1. ordered Cd<sub>0.25</sub>Hg<sub>0.75</sub>HBr (P1): r2SCAN (remark: doubtful) hole mass (harmonic mean over directions) 5.099 m_e
2. WSnS<sub>2</sub>Te<sub>2</sub> (C2): PBEsol hole mass (harmonic mean over directions) 0.310 m_e
3. SrMoSe<sub>4</sub> (I4<sub>1</sub>/a): LDA+U (remark: doubtful: the gap is so narrow that the bands may be inverted) hole mass (harmonic mean over directions) 0.727 m_e
4. FrAu2CuSe2 (C2/m): TASK hole mass (harmonic mean over directions) 0.577 m_e
5. Cs2CdZn2O4 (C2/m): PBEsol (remark: doubtful) hole mass (harmonic mean over directions) 1.873 m_e
6. Rb<sub>2</sub>Mg<sub>2</sub>PBi (P4mm): PBEsol hole mass (harmonic mean over directions) 0.461 m_e, shear modulus (Hill average) 15.48 GPa, Young's modulus (Hill average) 37.82 GPa, elastic constant C11 56.81 GPa, elastic constant C12 7.47 GPa
7. Ba<sub>2</sub>SrPbS<sub>4</sub> (P2/m): vdW-DF-cx (remark: doubtful) hole mass (harmonic mean over directions) 0.535 m_e
8. NaMg<sub>2</sub>AlS<sub>4</sub> (I-42m): PBEsol (remark: doubtful) hole mass (harmonic mean over directions) 1.745 m_e
9. YClBr2 (C2/m): r²SCAN+D3(BJ) hole mass (harmonic mean over directions) 1.486 m_e
10. potassium hexafluorotantalate (R-3m): PBEsol hole mass (harmonic mean over directions) 3.743 m_e, shear modulus (Hill average) 4.45 GPa, Young's modulus (Hill average) 12.18 GPa, elastic constant C11 27.34 GPa, elastic constant C12 20.78 GPa
11. Al4Ga4P3As4Sb (Pm): PBEsol hole mass (harmonic mean over directions) 0.225 m_e, shear modulus (Hill average) 41.80 GPa, Young's modulus (Hill average) 105.2 GPa, highest zone-centre vibration of the computed cell 431.6 cm⁻¹, energy of mixing from Ga8P3As4Sb and Al8P3As4Sb in the Pm structure 4.035 meV/atom, Poisson's ratio (Hill average) 0.259
12. GaAl2N2P (P21): AM05 (remark: doubtful) hole mass (harmonic mean over directions) 0.506 m_e
13. LaLu<sub>3</sub>Te<sub>4</sub>F<sub>4</sub> (Imm2): r²SCAN+D3(BJ)-ATM hole mass (harmonic mean over directions) 0.432 m_e
14. Ag2CdZn3Al2S8 (P1): r2SCAN (remark: doubtful) hole mass (harmonic mean over directions) 0.792 m_e
15. CaAlGeH (P3m1): r2SCAN hole mass (harmonic mean over directions) 0.391 m_e
16. potassium metaborate (C2/m): PBEsol (remark: doubtful) hole mass (harmonic mean over directions) 2.992 m_e
17. Na<sub>2</sub>LiInBr<sub>4</sub>Cl<sub>2</sub> (P1): PBEsol hole mass (harmonic mean over directions) 3.327 m_e, shear modulus (Hill average) 7.27 GPa, Young's modulus (Hill average) 18.46 GPa, highest zone-centre vibration of the computed cell 261.3 cm⁻¹, energy of mixing from Na2LiInBr6 and Na2LiInCl6 in the R3 structure 0.161 meV/atom, Poisson's ratio (Hill average) 0.270
18. MgHfSiO<sub>5</sub> (Cc): r2SCAN (remark: doubtful) hole mass (harmonic mean over directions) 4.269 m_e
19. YInV<sub>2</sub>O<sub>8</sub> (I-4): r²SCAN+D3(BJ)-ATM hole mass (harmonic mean over directions) 2.354 m_e
20. AgAu<sub>3</sub>Br<sub>3</sub>I (Cm): r2SCAN (remark: doubtful) hole mass (harmonic mean over directions) 1.804 m_e
21. lithium thorium bromide Li₂ThBr₆ (P3̄1m): SCAN (remark: doubtful) hole mass (harmonic mean over directions) 1.346 m_e
22. NaCdIrH<sub>6</sub> (F-43m): TASK hole mass (harmonic mean over directions) 1.539 m_e
23. ordered Ga<sub>0.5</sub>Al<sub>0.5</sub>BSb<sub>2</sub> (Cm): r2SCAN hole mass (harmonic mean over directions) 0.128 m_e
24. H<sub>2</sub>Ba<sub>2</sub>SOI<sub>2</sub> (Cm): r2SCAN (remark: doubtful) hole mass (harmonic mean over directions) 3.443 m_e
25. SrSn<sub>3</sub>S<sub>4</sub> (R-3m): mTASK hole mass (harmonic mean over directions) 0.185 m_e
26. ordered Ga<sub>0.5</sub>Al<sub>0.5</sub>Te<sub>0.125</sub>Se<sub>0.875</sub> (P3m1): rVV10 hole mass (harmonic mean over directions) 0.282 m_e
27. CsRb2KH4 (Cmmm): HSE06 hole mass (harmonic mean over directions) 0.930 m_e, shear modulus (Hill average) 8.63 GPa, Young's modulus (Hill average) 20.81 GPa, highest zone-centre vibration of the computed cell 737.9 cm⁻¹, energy of mixing from Rb3KH4 and Cs3KH4 in the Cmmm structure 1.166 meV/atom, Poisson's ratio (Hill average) 0.205
28. Si2STe3 (Cm): r²SCAN+D3(BJ) hole mass (harmonic mean over directions) 1.381 m_e
29. Sr<sub>2</sub>TlInBr<sub>5</sub>Cl (P1): PBEsol (remark: doubtful: two programs disagree under PBEsol) hole mass (harmonic mean over directions) 5.258 m_e
30. CdAl<sub>4</sub>As<sub>4</sub>S (R3m): mTASK hole mass (harmonic mean over directions) 0.396 m_e
31. RbBe3ZnPAs2 (Pmm2): mBEEF hole mass (harmonic mean over directions) 0.317 m_e
32. SrMg<sub>4</sub>SO<sub>4</sub> (C2/m): mTASK (remark: doubtful) hole mass (harmonic mean over directions) 0.652 m_e